r2SCAN meta-GGA run on orthorhombic Mg2Zn3O5 (Imm2, No. 44), +1% biaxial strain parallel to (001) (remark: doubtful) finished: directionally averaged hole effective mass (harmonic mean) = 1.322 m_e
PBE+D3(BJ) run on rhombohedral Zn5SSe4 (R3m, No. 160), +0.5% biaxial strain parallel to (0001) finished: directionally averaged hole effective mass (harmonic mean) = 0.268 m_e
DFT (PBE) run on monoclinic SiGeN2O (Cc, No. 9), +2% strain along [100], no Poisson relaxation (remark: doubtful) finished: directionally averaged hole effective mass (harmonic mean) = 3.485 m_e
r²SCAN+rVV10 run on matlockite (PbFCl) (P4/nmm) (remark: doubtful) finished: directionally averaged hole effective mass (harmonic mean) = 0.934 m_e
TPSS run on rhombohedral Cs2ZrBr3I3 (R3m, No. 160) finished: directionally averaged hole effective mass (harmonic mean) = 0.815 m_e
GLLB-SC run on monoclinic GaB2N2P (Cm, No. 8), under 15 GPa pressure (remark: doubtful) finished: directionally averaged hole effective mass (harmonic mean) = 0.528 m_e
DFT (PBEsol) run on monoclinic ScCu2InO4 (C2/m, No. 12), uniaxially strained by +0.75% along [001] (remark: doubtful) finished: directionally averaged hole effective mass (harmonic mean) = 3.871 m_e
r²SCAN+D3(BJ) run on 8H-SiC (P63mc), -4.5% uniaxial strain along [0001] finished: directionally averaged hole effective mass (harmonic mean) = 0.521 m_e, E(ε) − E(0) = 39.38 meV per atom, applied uniaxial stress (σ > 0 for tension) = -27.81 GPa [measured: SiC (6H, P63mc): hole mass = 1 m_e (p-type, Hall measurements)]
DFT (PBE) run on orthorhombic SrCaC2O6 (Pmc2_1, No. 26), +2.25% biaxial strain parallel to (001) (remark: doubtful) finished: directionally averaged hole effective mass (harmonic mean) = 3.947 m_e
DFT (PBE) run on hexagonal AlNbC2 (P6_3mc, No. 186) (remark: doubtful: the gap is so narrow that the bands may be inverted) finished: directionally averaged hole effective mass (harmonic mean) = 0.559 m_e
vdW-DF2 run on ScIn2GaO6 (R3) (remark: doubtful) finished: directionally averaged hole effective mass (harmonic mean) = 1.944 m_e
LDA (VWN) run on YBO3 (Pm-3m) finished: directionally averaged hole effective mass (harmonic mean) = 0.737 m_e
DFT (PBE) run on La2YAlO6 (P4/mmm) (remark: doubtful) finished: directionally averaged hole effective mass (harmonic mean) = 0.676 m_e
rVV10 run on cubic TlPbI3 (Pm-3m, No. 221), under 4 GPa pressure finished: directionally averaged hole effective mass (harmonic mean) = 0.059 m_e
r²SCAN+D3(BJ) run on orthorhombic LuYIn2O6 (Imm2, No. 44) finished: directionally averaged hole effective mass (harmonic mean) = 1.307 m_e
DFT (PBE) run on rhombohedral ScZnAlO4 (R3m, No. 160), +1.5% biaxial strain parallel to (0001), zero out-of-plane strain (remark: doubtful) finished: directionally averaged hole effective mass (harmonic mean) = 1.843 m_e
DFT (PBEsol) run on tetragonal MgLu2TiO6 (P4/mmm, No. 123) (remark: doubtful) finished: directionally averaged hole effective mass (harmonic mean) = 1.210 m_e
r2SCAN meta-GGA run on monoclinic YSc3InN5 (Cm, No. 8), uniaxially strained by +3.6% along [010] finished: directionally averaged hole effective mass (harmonic mean) = 0.589 m_e
DFT (PBE) run on trigonal InAlN2 (P3m1, No. 156), +2.4% shear, axes [1-100] and [0001] finished: directionally averaged hole effective mass (harmonic mean) = 0.493 m_e, E(ε) − E(0) = 1.426 meV per atom, shear stress component = 1.435 GPa
SCAN run on tetragonal HfZrTi2O8 (P422, No. 89), -4.5% strain along [110], no Poisson relaxation (remark: doubtful) finished: directionally averaged hole effective mass (harmonic mean) = 1.907 m_e
r2SCAN meta-GGA run on SrMgTe2 (P4/mmm) finished: directionally averaged hole effective mass (harmonic mean) = 0.290 m_e
DFT (PBEsol) run on monoclinic GaAl4P5 (Cm, No. 8), +2% biaxial strain parallel to (001) finished: directionally averaged hole effective mass (harmonic mean) = 0.311 m_e, E(ε) − E(0) = 7.362 meV per atom, average in-plane stress (tensile positive) = 2.890 GPa
DFT (PBE) run on rhombohedral In3Ga4P7 (R3m, No. 160) finished: directionally averaged hole effective mass (harmonic mean) = 0.213 m_e
r2SCAN meta-GGA run on CuGaSiO4 (Cc), -0.5% biaxial strain in the (001) plane (remark: doubtful) finished: directionally averaged hole effective mass (harmonic mean) = 5.842 m_e